DFT (r2SCAN) predicts that ZnV4N3 (zinc vanadium nitride) (space group P-6m2) has a bulk elastic modulus of 236 GPa. r²SCAN+U gives MnV2O6 (space group C2/m) a bulk elastic modulus of 39 GPa. DFT (r2SCAN) gives GeSi3C4 (space group Pmn21) a ΔH_f of -0.13 eV per atom. DFT-PBEsol predicts that Ga3Rh5O12 (gallium rhodium oxide) (space group R3) (temperature: 300) has a lattice thermal conductivity along the most conductive direction at 300 K from the Boltzmann transport equation with PBEsol of 24.49 W/m-K, an average lattice thermal conductivity of the isotopically pure crystal at 300 K (BTE, PBEsol) of 24.59 W/m-K, a four-phonon scattering fraction for heat-carrying phonons at 300 K (BTE, PBEsol) of 3.5 %, a MFP above which phonons contribute half of κ_L at 300 K from the Boltzmann transport equation with PBEsol of 130.6 nm, a κ_L along a at 300 K (PBEsol, phonon BTE) of 24.49 W/m-K and a BTE-calculated LTC parallel to the b axis at 300 K using the PBEsol functional of 24.49 W/m-K. r²SCAN+rVV10 predicts that MgIn3SnP5 (magnesium indium tin phosphide) (space group P21) has a magnetic moment per atom of 0.00 μB/atom. DFT (r2SCAN) predicts that Hf4CN3 (space group Pm-3m) has a magnetic moment per atom of 0.00 μB/atom. r²SCAN+rVV10, without spin-orbit coupling, over all directions predicts that Zn2SiS4 (space group I-4) has a CBM effective mass of 0.47 m₀. hybrid DFT (HSE06) predicts that Ga9Al3O17 (space group R3m) has a calculated E_g^dir of 4.12 eV. DFT (r2SCAN) predicts that antifluorite Mg2Ge has a V/N of 21.5 A^3/atom. DFT (r2SCAN) predicts that intermetallic W3Ir (space group P63/mmc) has a V/N of 15.5 A^3/atom. Boltzmann equation in r²SCAN gives MgCo2O4 (magnesium cobalt oxide) (space group P4122) (temperature: 300) (remark: without scattering by spins) an average lattice thermal conductivity at 300 K from the Boltzmann transport equation with r2SCAN of 31.08 W/m-K, a smallest principal value of the lattice thermal conductivity tensor at 300 K from the Boltzmann transport equation with r²SCAN of 30.24 W/m-K and a κ_ph anisotropy ratio (max/min, 300 K, r2SCAN-BTE) of 1.08. DFT (r2SCAN) gives Mg2Ga2O5 (magnesium gallium oxide) (space group C2/m) a magnetic moment per atom of 0.00 μB/atom.